{"formula": "Be₂Hf(112̄0) surface", "sg": "P6/mmm", "case": "d_slab = 7.5 Å", "xc": "GGA-PBEsol", "surface energy [J/m2]": 2.8}
{"formula": "BaZn(112̄0) surface", "sg": "P6₃/mmc", "case": "d_slab = 11.5 Å", "xc": "r²SCAN", "surface energy [J/m2]": 0.5}
{"formula": "V₂FePt₃(010) surface", "sg": "Cmmm", "case": "d_slab = 11.3 Å", "xc": "GGA-PBEsol", "remark": "not the ground state; doubtful", "surface energy [J/m2]": 2.7}
{"formula": "SrAg2GaS4", "sg": "I-42m", "case": "(100) surface, 13.5 Å film", "xc": "r²SCAN", "remark": "doubtful: the cells may differ in a second way, such as a distortion that only some of them made, so their differences needn't come from the stated change", "surface energy [J/m2]": 0.5}
{"formula": "YScCu(110) surface", "sg": "I4mm", "case": "d_slab = 14.1 Å", "xc": "GGA-PBEsol", "surface energy [J/m2]": 1.1}
{"formula": "MgPb2SnSe4", "sg": "C2/m", "case": "(010) surface, 8.3 Å film", "xc": "r²SCAN", "surface energy [J/m2]": 0.3}
{"formula": "Ru2AuAl3", "sg": "P4/mmm", "case": "(110) surface, 8.7 Å film", "xc": "r²SCAN", "surface energy [J/m2]": 1.8}
{"formula": "LuSn₂(001) surface", "sg": "Cmcm", "case": "d_slab = 10.6 Å", "xc": "BEEF-vdW", "remark": "doubtful: it includes the strain energy of another functional's geometry", "surface energy [J/m2]": 0.9}